Zr2Ti3 (R-3m) | EAM (force field) (remark: without LO-TO splitting) | ω_max(Γ) 239 cm^-1
Ga3AlN2As2 (Cmm2), -0.5% biaxial strain in the (001) plane | PBEsol | lattice constant a 7.078 Å | length of lattice vector b 7.153 Å | c-axis lattice parameter 5.105 Å | mass density 5.320 g/cm³ | mean NN distance 2.097 Å | shortest Ga–neighbor distance in the first coordination shell 2.060 Å
K4AgAuP2 (Cm) | r2SCAN | me* 0.32 m₀
monoclinic TiTaVSi6 (P2, #3), -2% biaxial strain in the (001) plane | r2SCAN | lattice constant a 4.569 Å | length of lattice vector b 6.350 Å | c-axis lattice parameter 4.692 Å | mass density 6.248 g/cm³ | mean NN distance 2.473 Å | shortest Ta–neighbor distance in the first coordination shell 2.554 Å
VSe2, sheet | PW91 (remark: doubtful) | DOS near EF (about ±0.2 eV) 0.470 states/eV per atom | largest on-site spin moment 0.778 μB
trigonal Hg2AsI (P3m1, #156) | PBE+D3(BJ) | E_f -0.1 eV/atom
orthorhombic KLuZr2O6 (Pmm2, #25) | MACE-MPA-0 (machine-learned potential) | atomic volume 15 Å3/atom
tetragonal Sr2TiNbO6 (P4/mmm, #123), +1.5% biaxial strain in the (001) plane | PBE | lattice constant a 4.067 Å | c-axis lattice parameter 7.943 Å | mass density 5.207 g/cm³ | mean NN distance 2.158 Å | shortest Nb–neighbor distance in the first coordination shell 1.995 Å | first-shell Nb bond distance (max.) 2.033 Å
monoclinic Li2CuF4 (P21/c, #14) | PBE | magnetization M 0.1 Bohr magnetons per atom
rutile titanium(IV) oxide, +1.5% biaxial strain in the (100) plane | r2SCAN | energy difference ΔE with respect to the unstrained lattice 5.066 meV/atom | average in-plane normal stress (+ tensile, − compressive) 5.234 GPa
trigonal In3GaSe4 (P3m1, #156) | PET-OMat-S+D3(BJ) (machine-learned potential) | bulk modulus B 28 GPa
orthorhombic SbB3N4 (Pmm2, #25) | GFN1-xTB (tight binding) (remark: without LO-TO splitting) | ω_max(Γ) 1608 cm^-1
trigonal W2Mo2S7Se (P3m1, #156) | PBE+D3(BJ) | E_f -0.9 eV/atom
monoclinic Ga4SnO8 (C2/m, #12), +3% biaxial strain in the (100) plane | PBE | lattice constant a 12.08 Å | length of lattice vector b 3.232 Å | c-axis lattice parameter 10.02 Å | mass density 5.428 g/cm³ | mean NN distance 1.936 Å | shortest O–neighbor distance in the first coordination shell 1.880 Å
rhombohedral Ti2Ni2AlSb (R3m, #160), -0.8% biaxial strain in the (0001) plane | PBEsol | lattice strain Δd/d0 of the (0001) planes 0.582 %
MoSSe, nanosheet | PBEsol | E_f -0.8 eV/atom